cubic ordered AlSb0.25As0.75 [P-43m] by PBEsol → CBM effective mass 0.15 m_e
monoclinic PbGeO2 [Cm] by LDA (remark: doubtful) → CBM effective mass 0.50 m_e
GaAlO3 [R3m], -1% biaxial strain in the (0001) plane by PBEsol → CBM effective mass 0.33 m_e
Sc3In3AlN7 [Cm], +2% biaxial strain in the (001) plane by mBJ → CBM effective mass 0.65 m_e
β-cristobalite silicon dioxide [Fd-3m], ε_[001] = +2.4%, uniaxial by PBE → CBM effective mass 1.51 m_e; vs expt.: SiO2 (amorphous): electron mass 0.5 m_e (film, tunnelling effective mass, thermally grown thin oxide, Fowler-Nordheim tunnelling)
BiSb3Te6, 2D slab, in-plane εxx = εyy = +3% by LDA → CBM effective mass 0.08 m_e
trigonal HfSnS2Se2 [P3m1], (0001)-plane biaxial strain: -3% by GLLB-SC → CBM effective mass 0.46 m_e
tetragonal lead(II) chloride [P42/mnm], lattice parameters set to CaCl2 values by GLLB-SC → CBM effective mass 0.60 m_e
tetragonal ordered PbHf0.5Ti0.5O3 [I4mm], at 7.5 gigapascals by PBEsol (remark: doubtful) → CBM effective mass 0.78 m_e
rhombohedral Sb2SSeTe [R3m], (0001)-plane biaxial strain: +1.5% by PBE+D3(BJ) → CBM effective mass 0.22 m_e
orthorhombic LiAgH2O2 [Pma2] by PBEsol → CBM effective mass 1.08 m_e
trigonal ordered Ga0.5Al0.5P0.5As0.5 [P3m1], (0001)-plane biaxial strain: +1%, cell clamped out of plane by LDA → CBM effective mass 0.15 m_e